## MoReSe$_4$ (Cm), 2D sheet, 2-layer stack
PBE+D3(BJ) results
average nearest-neighbour interatomic distance: 2.514 Å
thickness between the outermost atoms: 10.00 Å
mean interlayer spacing ⟨d⟩: 6.425 Å

## ordered Mg$_{0.5}$Cd$_{0.5}$Se(100) (Pmn2$_1$), 8.5 Å slab
DFT (PBEsol) results
average nearest-neighbour interatomic distance: 2.544 Å
extent of the slab's atomic coordinates along the surface normal: 6.883 Å
minimum interatomic distance: 2.512 Å

## L21 Ni$_2$MnSn(110), 6.3 Å slab
DFT (PBEsol) results
average nearest-neighbour interatomic distance: 2.515 Å
extent of the slab's atomic coordinates along the surface normal: 4.629 Å
minimum interatomic distance: 2.456 Å

## EuCd2As2 (P-3m1), (0001) surface, 21.3 Å film
DFT (PBEsol) results
average nearest-neighbour interatomic distance: 2.747 Å
extent of the slab's atomic coordinates along the surface normal: 18.85 Å
minimum interatomic distance: 2.610 Å

## Au$_3$CuIn$_2$(110) (P4mm), 10.0 Å slab
DFT (PBEsol) results
average nearest-neighbour interatomic distance: 2.776 Å
extent of the slab's atomic coordinates along the surface normal: 7.847 Å
minimum interatomic distance: 2.713 Å

## 6R-PbI2 (R-3m), sheet, 1 layer
PBE+D3(BJ) results
average nearest-neighbour interatomic distance: 3.245 Å
thickness between the outermost atoms: 3.812 Å
lattice parameter a: 4.549 Å

## NiSi$_2$(111) (Fm$\bar{3}$m), 15.6 Å slab
DFT (PBEsol) results
average nearest-neighbour interatomic distance: 2.317 Å
extent of the slab's atomic coordinates along the surface normal: 13.80 Å
minimum interatomic distance: 2.296 Å

## ScAg, (110) film, about 12 Å thick, with Mg for the outermost Sc
DFT (PBE) results
average nearest-neighbour interatomic distance: 2.903 Å
thickness between the outermost atoms: 9.555 Å
minimum distance d$_{min}$ from a substitution site to any atom in the rest of the slab: 2.893 Å

## ordered Sn$_{0.5}$Ge$_{0.5}$(10$\bar{1}$0) (P6$_3$/mmc), 6.7 Å slab
DFT (PBEsol) results
average nearest-neighbour interatomic distance: 2.849 Å
extent of the slab's atomic coordinates along the surface normal: 5.695 Å
minimum interatomic distance: 2.844 Å

## GaTe (R3m), 2D sheet, 1-layer slab
r²SCAN+D3(BJ) results
average nearest-neighbour interatomic distance: 2.546 Å
thickness between the outermost atoms: 4.949 Å
lattice parameter a: 4.067 Å

## HgAg$_3$(111) (Pm$\bar{3}$m), 7.1 Å slab
DFT-LDA results
average nearest-neighbour interatomic distance: 2.852 Å
extent of the slab's atomic coordinates along the surface normal: 5.100 Å
minimum interatomic distance: 2.844 Å

## PtAs$_2$(001) (C2/m), 22.1 Å slab
DFT (PBEsol) results
average nearest-neighbour interatomic distance: 2.513 Å
extent of the slab's atomic coordinates along the surface normal: 20.77 Å
minimum interatomic distance: 2.447 Å

## SiC$_3$(11$\bar{2}$0) (R3m), 7.1 Å slab
DFT (PBEsol) results
average nearest-neighbour interatomic distance: 1.582 Å
extent of the slab's atomic coordinates along the surface normal: 5.919 Å
minimum interatomic distance: 1.430 Å

## SrPd2BiP (I4mm), (110) surface, 8.9 Å film
r2SCAN meta-GGA results
remark: doubtful: the cells may differ in a second way, such as a distortion that only some of them made, so their differences needn't come from the stated change
average nearest-neighbour interatomic distance: 2.549 Å
extent of the slab's atomic coordinates along the surface normal: 7.652 Å
minimum interatomic distance: 2.312 Å

## Ag$_3$In(11$\bar{2}$0) (P$\bar{6}$m2), 4.6 Å slab
DFT (PBE) results
average nearest-neighbour interatomic distance: 2.833 Å
extent of the slab's atomic coordinates along the surface normal: 3.883 Å
minimum interatomic distance: 2.747 Å

## FeTaSe$_4$ (Cm), 2D sheet, 1-layer slab
PBE+D3(BJ) results
average nearest-neighbour interatomic distance: 2.444 Å
thickness between the outermost atoms: 3.378 Å
lattice parameter a: 3.385 Å
lattice parameter b: 5.589 Å